DFT results

When Au2Be [I4/mmm] ((001) top surface, current along [100], single crystal with fully diffuse surfaces) is calculated with r2SCAN + a Boltzmann size-effect model (remark: not checked against measurements; its bulk resistivity comes from a calculation that missed its lab check), the electrical resistivity at T = 295 K for a square cross-section interconnect line with 5 nm width is 24.1 μΩ-cm, the electrical resistivity at T = 295 K for a square cross-section interconnect line with 10 nm width is 16.3 μΩ-cm and the electrical resistivity at T = 295 K for a square cross-section interconnect line with 20 nm width is 12.2 μΩ-cm.